Relaxed structures from a DFT study of an ordered monolayer of the phosphonic acid C12H27O3P (R-PO(OH)2 → RPO3H* + ½ H2, R = dodecyl) on bare Cu(111)

They can include metastable forms, forms that only their symmetry keeps from distorting, and reference structures, such as a clean host or a free molecule. Many lattices were held, and may come from another functional. Learned potentials proposed many of the starting structures, and made any amorphous part.

A slab (24 C, 28 Cu, 52 H, 6 O and 2 P atoms), relaxed in rev-vdW-DF2 with the first 14 atoms held:
112
Lattice="-6.2938 6.5407 0 -3.7763 -2.1802 0 0 0 42" pbc="T T F"
Cu -3.776 -0.727 1
Cu -1.259 -0.727 1
Cu -5.035 1.453 1
Cu -2.518 1.453 1
Cu -8.811 3.634 1
Cu -6.294 3.634 1
Cu -3.776 3.634 1
Cu -2.518 -1.453 3.055
Cu -6.294 0.727 3.055
Cu -3.776 0.727 3.055
Cu -1.259 0.727 3.055
Cu -7.553 2.907 3.055
Cu -5.035 2.907 3.055
Cu -6.294 5.087 3.055
Cu -5.04 0 5.148
Cu -2.51 0.003 5.105
Cu -6.277 6.516 5.144
Cu -6.295 2.159 5.171
Cu -3.785 2.182 5.194
Cu -7.562 4.357 5.155
Cu -5.014 4.368 5.179
Cu -3.76 -0.723 7.111
Cu -2.515 1.432 7.212
Cu -6.302 3.627 7.152
Cu -7.511 5.814 7.184
Cu -5.054 1.418 7.271
Cu -8.805 3.633 7.338
Cu -3.797 3.624 7.305
O -2.155 -0.038 8.885
O -4.884 1.267 9.315
O -4.015 3.651 9.338
O -8.895 4.017 9.308
P -2.561 -1.127 9.926
H -4.42 0.035 9.986
H -6.93 2.5 10.063
P -4.748 2.566 10.137
O -3.969 -0.723 10.518
O -6.193 3.03 10.56
H -6.762 5.213 10.998
H -2.842 1.905 11.339
C -7.777 5.436 11.36
H -1.479 -0.071 11.738
C -3.812 2.326 11.664
H -3.594 3.343 12.038
H -8.314 3.44 12.024
H -4.693 0.478 12.382
C -8.2 4.452 12.453
C -4.429 1.471 12.777
H -9.192 4.735 12.851
H -5.364 1.94 13.134
H -6.193 4.135 13.167
H -2.486 0.927 13.545
C -7.179 4.407 13.587
C -3.452 1.295 13.942
H -7.057 5.423 14.013
H -7.701 2.423 14.265
H -3.233 2.282 14.394
H -4.142 -0.656 14.569
C -7.552 3.432 14.699
C -3.937 0.331 15.026
H -8.533 3.719 15.127
H -4.904 0.682 15.434
H -5.539 3.047 15.391
H -1.962 -0.17 15.749
C -6.515 3.351 15.817
C -2.932 0.163 16.167
H -6.352 4.362 16.241
H -7.081 1.382 16.506
H -2.735 1.152 16.626
H -3.566 -1.809 16.801
C -6.906 2.388 16.936
C -3.374 -0.817 17.255
H -7.877 2.702 17.365
H -4.898 1.963 17.625
H -4.343 -0.488 17.676
H -7.677 5.248 17.959
C -5.868 2.284 18.052
C -2.352 -0.962 18.383
H -5.687 3.289 18.481
H -2.686 2.499 18.737
H -2.158 0.034 18.828
H -9.263 3.611 19.05
C -6.275 1.323 19.168
C -9.069 4.611 19.488
H -7.242 1.649 19.596
H -3.74 -1.598 19.917
H -4.273 0.875 19.86
H -7.072 4.14 20.176
C -5.241 1.208 20.285
C -8.034 4.482 20.606
H -5.05 2.213 20.71
H -2.05 1.425 20.988
H -7.831 5.485 21.03
H -4.884 4.713 21.311
C -5.656 0.256 21.407
C -8.45 3.536 21.732
H -2.856 2.758 21.817
H -3.659 -0.149 22.122
H -9.406 3.884 22.168
H -6.454 3.053 22.4
C -4.632 0.171 22.538
C -7.403 3.414 22.839
H -4.464 1.184 22.95
H -7.184 4.419 23.242
H -1.428 0.382 23.291
H -4.259 3.652 23.615
C -5.042 -0.774 23.667
C -7.822 2.49 23.982
H -2.205 1.735 24.142
H -4.269 -0.823 24.451
H -4.96 5.039 24.477
H -7.034 2.413 24.747
